DFT results

GGA-PBEsol gives CeBrCl2 in Pm a mean distance d_avg of the 9 nearest atoms from the Ce site of 2.947 Å.